DFT results

According to optB88-vdW, CuScI3Br [Cm, monoclinic] has a calculated Eg^dir of 0.460 eV.
In experiments on AgCl (Fm-3m), the smallest direct gap is 5.15 eV. According to GLLB-SC, rock-salt silver chloride has a calculated Eg^dir of 4.440 eV.
At the r²SCAN level, Na3LiNb4O12 [C2, monoclinic] (+1.5% (001) biaxial strain, out-of-plane dimension fixed) shows a calculated Eg^dir of 4.206 eV.
According to LAK, a sheet of lead selenide (biaxial in-plane strain ε = +1%) has a calculated Eg^dir of 1.885 eV.
According to SCAN, PbSrHfSnO6 [Pmmm, orthorhombic] has a calculated Eg^dir of 3.741 eV.
When unstrained PbS (rocksalt, Fm-3m) is measured, the smallest direct gap is 0.41 eV (300 K). According to GW (G0W0 from LDA), galena (PbS) [Fm-3m] (+3% uniaxial strain along [110]) has a calculated Eg^dir of 0.855 eV.
Experiment gives CuBr (F-43m) a band gap of 2.91 eV (γ, 298 K, direct). According to GW (G0W0 from PBE), gamma-copper(I) bromide has a calculated Eg^dir of 1.303 eV.
Experimentally, ScN (rock-salt, Fm-3m) has a smallest direct gap of 2.1 eV. According to PBEsol, h-ScN [P63/mmc] has a calculated Eg^dir of 1.045 eV.
At the HSE06@PBE level, Zn4SnSiO8 [I-4] (-1.5% biaxial strain in the (110) plane, other dimensions held) shows a calculated Eg^dir of 3.743 eV.
According to HSE06, ScInO3 [R3c] (at 12 GPa) has a calculated Eg^dir of 4.811 eV.
As measured, unstrained LiBr (NaCl structure, Fm-3m) has a band gap of 7.6 eV. At the GW (G0W0 from PBE) level, wurtzite lithium bromide (-3% uniaxial deformation along [1-100]) shows a calculated Eg^dir of 7.367 eV.
According to HSE06, ZnScAlO4 [Imma, orthorhombic] has a calculated Eg^dir of 5.174 eV.